amorphous InGaZnO4 of low density (4.75 g/cm³), O atom (bonded to 3 In at 2.04 to 2.13 Å) (the higher in coupling of 2 such), defect-free, quenched sample 4
functional: HSE06 on r2SCAN geometries
remark: such values missed their lab check; a learned potential made the glass
C_Q(¹⁷O): 5.47 MHz